Computed values

r²SCAN+rVV10 gives the reaction O-SiH(NMe2)2* + H2O → O-Si(NMe2)2(OH)* + H2 (co-reactant's ligand exchange; following O-H* + SiH(NMe2)3 → O-SiH(NMe2)2* + HNMe2; the grafted Si is bonded to one O of the surface) on (101) face of α-cristobalite (SiO2) bearing 4.9 single silanols (≡Si–OH) per square nanometre (in-plane supercell area of 1.63 nm²) a highest occupied level of the slab (before the step, relative to vacuum) of -5.45 eV, a lowest unoccupied level of the slab (before the step, relative to vacuum) of -1.02 eV and a change in the cell's outward dipole (at the transition state, from the surface before the step) of 0.00 e Å.
r²SCAN+rVV10 gives the etch step (*Si)SiH3 + *Si-H → *Si-*Si + SiH4(g) (SiH4 leaving, with a neighbour's H; once the site has reacted with 2 H2) on Si(110), with one H on each top Si atom (1.25 nm² cell) (remark: its k-points omit Γ, so the gap may be too wide) a highest occupied level of the slab (before the step, relative to vacuum) of -5.33 eV and a lowest unoccupied level of the slab (before the step, relative to vacuum) of -3.22 eV.